PBE0-D3(BJ) run on gas-phase reaction InCl2(Me-amd) → InCl2 + Me-amd, Me-amd: N,N'-dimethylacetamidinato finished: closest In···N distance to the leaving ligand in the undissociated reactant = 2.163 Å, longest In–N distance to the leaving group in the reactant = 2.167 Å, sum of Wiberg-Mayer bond orders to the leaving ligand = 0.99, net charge on the dissociating ligand in the undissociated reactant from Bader analysis = -0.47 e, electronic bond dissociation energy without fragment relaxation = 364 kJ/mol